First-principles data

| formula | symmetry | case | functional | remark | result | experiment |
|---|---|---|---|---|---|---|
| KGe$_3$AsP$_2$ | Pmc2$_1$, no. 26 | - | r2SCAN+rVV10 | - | crystallographic density D$_x$ 3.66 g/cm^3; energy above the convex hull of competing phases 14 meV/atom; E$_{coh}$ per atom 3.57 eV atom⁻¹ | - |
| Co2NiGe2 | Pmma | - | PBEsol | - | elastic shear modulus 94 GPa; Young's modulus of elasticity 245 GPa | - |
| LiCr$_2$P$_5$O$_{16}$ | Pc, no. 7 | - | r2SCAN+U | - | crystallographic density D$_x$ 2.85 g/cm^3; energy above the convex hull of competing phases 7 meV/atom | - |
| Li$_3$V$_6$O$_{16}$ | Pm, no. 6 | - | r2SCAN | - | crystallographic density D$_x$ 3.53 g/cm^3; energy above the convex hull of competing phases 1 meV/atom; E$_{coh}$ per atom 5.67 eV atom⁻¹; density of states at the Fermi level 0.04 per eV per atom | - |
| tetragonal Sn3Be8AgSi4As16 | I-4 | - | r2SCAN | - | crystallographic density D$_x$ 4.71 g/cm^3; energy above the convex hull of competing phases 69 meV/atom; E$_{coh}$ per atom 3.55 eV atom⁻¹; density of states at the Fermi level 0.13 per eV per atom | - |
| AlB2-type MnB$_2$ | - | (11-22) facet | r2SCAN | - | work function Φ 4.82 eV | MnB2 (P6/mmm): work function = 4.14 eV (thermionic constant term, thermionic emission) |
| ScTi3N4 | Cmmm | - | r2SCAN | - | crystallographic density D$_x$ 5.15 g/cm^3; energy above the convex hull of competing phases 11 meV/atom; E$_{coh}$ per atom 6.64 eV atom⁻¹; density of states at the Fermi level 0.38 per eV per atom | - |
| Ni$_2$Si | I4/mmm, no. 139 | - | RPA on RPBE's orbitals, for r2SCAN's lowest face | - | E$_{surf}$ (RPA) 1.70 J/m^2 | - |
| Y$_2$FeCrO$_6$ | P2$_1$/c, no. 14 | - | r2SCAN+U | - | ΔH$_f$ -3.04 eV atom⁻¹ | - |
| anatase (TiO$_2$) | - | - | r2SCAN | no self-trapped carrier was found | self-trapping energy E$_{ST}$ for electrons 0.00 eV | - |
| Cu$_5$Ga$_9$Se$_{16}$ | P-4m2, no. 115 | (001) facet | r2SCAN | may be polar | surface energy γ 0.53 J/m^2 | - |
| ZrGe$_2$O$_6$ | P-31m, no. 162 | face: (0 0 1) | r2SCAN | - | γ_(001) for the most stable termination 1.48 J/m^2 | - |
| SmPtP | P-6m2 | - | r2SCAN | - | crystallographic density D$_x$ 10.52 g/cm^3; energy above the convex hull of competing phases -86 meV/atom; density of states at the Fermi level 0.43 per eV per atom | - |
| BaZn$_2$O$_3$ | Cmcm, no. 63 | - | HSE06 | - | theoretical E$_g$ (direct) 2.92 eV | - |
| BaS3 | P-421m | - | r2SCAN+rVV10 | - | energy separation to the next conduction band at the CBM 0.20 eV; smallest separation ΔE$_{min}$ to the next band for near-edge hole states 0.00 eV; hole effective mass in the lightest direction 1.39 m0; highest hole effective mass in any crystal direction 1.58 m0; energy separation between the VBM and the opposite-spin valence band edge 0.00 eV; vertical energy spacing from the valence band edge to the next band below 0.00 eV | - |
| Dy$_4$Cd | I4/mmm, no. 139 | - | PBEsol | - | crystallographic density D$_x$ 9.15 g/cm^3; energy above the convex hull of competing phases 18 meV/atom; density of states at the Fermi level 1.44 per eV per atom | - |